Crystal, Space group, Case, Functional, Volume [Å³/atom]
Zn3Fe2Al4Te12, "Cm, #8", -, r2SCAN+rVV10, 29
BaCoN, Cmcm, -, r2SCAN, 21
ZnMn2WO6, R3, -, r2SCAN+U+rVV10, 11
FeIn2SiSe6, P21212, -, r2SCAN+rVV10, 26
Au2VSb, I4/mmm, -, r2SCAN+rVV10, 19
Mn3AlB, "P6_3/mmc, #194", -, r2SCAN, 12
AgAlTi2O6, Pbam, -, r2SCAN, 12
Ba5GeN2, "Pm, #6", -, r2SCAN, 36
LuIrO4, P2/c, -, r2SCAN, 12
ordered CuTe0.2S0.8, "P-3m1, #164", -, r2SCAN+rVV10, 18
Al4O5, P-3, -, r2SCAN, 9
LiMn4C3, "P4/mmm, #123", -, r2SCAN, 11
BaO, "Amm2, #38", -, r2SCAN, 30
MgSc2TaS6, P-1, no spin, r2SCAN+rVV10, 20
NbCuSiSb, Cmcm, -, r2SCAN+rVV10, 18
Ca2NiAg, "P4/mmm, #123", -, r2SCAN, 22